Computed values

compound	space group	case	theory	remark	result
GaAs	No. 216	V_Ga at the As core of the perfect 60° dislocation, Burgers vector 1/2⟨110⟩, line along ⟨110⟩, glide plane (111), core structure: glide set, with a 5/7 ring and a single period, one defect per 16.0 Å of line	DFT-r2SCAN	this method missed its lab check in Si	segregation energy to the dislocation for charge state 0, sign chosen so that positive means attraction 2.22 eV
InP	F-43m	As on In's site at the P core of the 30° Shockley partial, Burgers vector 1/6⟨112⟩, line along ⟨110⟩, glide plane (111), core structure: glide set, with its core atoms paired along the line, one defect per 16.7 Å of line	dielectric-dependent r²SCAN hybrid on r²SCAN geometries	the same calculation in r2SCAN missed its lab check in Si	binding energy to the dislocation (positive = attractive) for a mid-gap Fermi level, charge state 0 at the core and +1 in the bulk 0.75 eV
Si	No. 227	interstitial gallium atom at the Frank partial dislocation bounding an extrinsic stacking fault, Burgers vector 1/3⟨111⟩, line along ⟨110⟩, fault plane (111), core structure: 5/7 ring, with every atom fourfold, one defect per 15.4 Å of line	dielectric-dependent r²SCAN hybrid on r²SCAN geometries	the same calculation in r2SCAN missed its lab check	segregation energy to the dislocation for charge state +1, sign chosen so that positive means attraction 1.53 eV
SiC	F-43m	P on Si's site at the C core of the 90° Shockley partial, Burgers vector 1/6⟨112⟩, line along ⟨110⟩, glide plane (111), core structure: glide set, with the double-period reconstruction, one defect per 12.3 Å of line	HSE06 on r²SCAN geometries	the same calculation in r2SCAN missed its lab check in Si	segregation energy to the dislocation for charge state +1, sign chosen so that positive means attraction 0.30 eV